[HLE17] PtFe6Ni7 (space group P4/mmm): magnetic moment per atom = 1.50 Bohr magnetons per atom
[r2SCAN meta-GGA] CoFeSi (space group P3m1), (11-20)-plane biaxial strain: +2%, cell clamped out of plane: magnetic moment per atom = 1.00 Bohr magnetons per atom
[optB88-vdW] FeRh5 (space group P4/mmm) (remark: not the ground state): magnetic moment per atom = 0.41 Bohr magnetons per atom
[r2SCAN meta-GGA] PdPt2Fe3 (space group Imma), FM: magnetic moment per atom = 1.77 Bohr magnetons per atom
[r2SCAN meta-GGA] CoFe2Zr3 (space group P4/mmm): magnetic moment per atom = 0.39 Bohr magnetons per atom
[DFT-LDA] WNb2VSe8 (space group Pmm2) (remark: doubtful): magnetic moment per atom = 0.10 Bohr magnetons per atom
[DFT-LDA] Al3Pu (space group Pm-3m), (001)-plane biaxial strain: +1.5%: magnetic moment per atom = 0.00 Bohr magnetons per atom
[v2-sregTM] Re3Se2Te4 (space group P-6m2): magnetic moment per atom = 0.26 Bohr magnetons per atom
[r²SCAN+rVV10] Ba2Fe13O22 (space group Cmce): magnetic moment per atom = 1.68 Bohr magnetons per atom
[DFT-LDA] VBaS3 (space group Pm-3m), at 6 GPa (remark: doubtful): magnetic moment per atom = 0.06 Bohr magnetons per atom
[HSE06 hybrid DFT] In2AgAu2Co (space group R3m), lattice parameters set to PdAu2AgIn2 values: magnetic moment per atom = 0.42 Bohr magnetons per atom
[SCAN+rVV10] Ti2Fe2Ir2SnAl (space group P-4m2): magnetic moment per atom = 0.13 Bohr magnetons per atom
[PBEsol+SOC] NiFe3 (space group Pm-3n): magnetic moment per atom = 2.05 Bohr magnetons per atom
[DFT (PBEsol)] Cu2CrGeSe4 (space group I-42m), +3% biaxial strain in the (001) plane: magnetic moment per atom = 0.50 Bohr magnetons per atom
[HSE06 hybrid DFT] ReMoTiS6 (space group P3m1), at 4 GPa: magnetic moment per atom = 0.10 Bohr magnetons per atom
[PBEsol+SOC] Hf2FeZn (space group P4/mmm): magnetic moment per atom = 0.10 Bohr magnetons per atom
[DFT (PBEsol)] Co2ZrEr (space group Fm-3m), (110)-plane biaxial strain: -1.5%: magnetic moment per atom = 0.91 Bohr magnetons per atom
[HSE06 hybrid DFT] Ni4PdPt3 (space group P4mm): magnetic moment per atom = 0.65 Bohr magnetons per atom
[DFT (PBEsol)] Ti2SiCrC4 (space group P3m1): magnetic moment per atom = 0.23 Bohr magnetons per atom
[HLE17] SnIr2Cr (space group Fm-3m): magnetic moment per atom = 1.06 Bohr magnetons per atom
[TM] ScNbMnFe (space group F-43m): magnetic moment per atom = 0.06 Bohr magnetons per atom
[BEEF-vdW] Co7Ir2Ru3 (space group P3m1): magnetic moment per atom = 0.94 Bohr magnetons per atom
[r2SCAN meta-GGA] CrRb3H6 (space group Fm-3m): magnetic moment per atom = 0.30 Bohr magnetons per atom
[WC] MoK3S4 (space group I-43m): magnetic moment per atom = 0.11 Bohr magnetons per atom
[r2SCAN meta-GGA] MnTiCl6 (space group R-3): magnetic moment per atom = 0.62 Bohr magnetons per atom
[DFT (PBEsol)] Pd5V (space group Cmmm), (100)-plane biaxial strain: -0.8%: magnetic moment per atom = 0.09 Bohr magnetons per atom
[DFT-LDA] Au2Pt9Cr (space group P4/mmm): magnetic moment per atom = 0.21 Bohr magnetons per atom
[DFT (PBEsol)] Co8Mo3Ti (space group P3m1): magnetic moment per atom = 0.12 Bohr magnetons per atom
[HSE06 hybrid DFT] AlPt12Fe3 (space group P4/mmm), (001)-plane biaxial strain: +0.75%: magnetic moment per atom = 0.42 Bohr magnetons per atom
[DFT (PBEsol)] Ni2CoAlC (space group P4/mmm): magnetic moment per atom = 0.12 Bohr magnetons per atom
[vdW-DF-cx] L12 Pt3V (remark: doubtful): magnetic moment per atom = 0.31 Bohr magnetons per atom [measured: saturation moment per atom = 0.0253 μB (Cu3Au type, atomically ordered)]
[r2SCAN meta-GGA] GaFeCr2N (space group P4/mmm), (001)-plane biaxial strain: +2.4%: magnetic moment per atom = 1.63 Bohr magnetons per atom